Formula, Space group, Functional, Result
Pb4Cd2S3Se3, C2/m, DD-r²SCANH, calculated lowest direct bandgap 1.255 eV
Sr3CaS4, Pm-3m, HSE06+BSE, refractive index n at 589 nm with electron-hole interaction 2.365
AlTiSiN, P63mc, SCAN+rVV10, electronic density of states near the Fermi level (within about 0.2 eV) 0.570 states/eV per atom
La3ZnCdSn2, Imm2, TM, formation energy per atom -0.7 eV atom⁻¹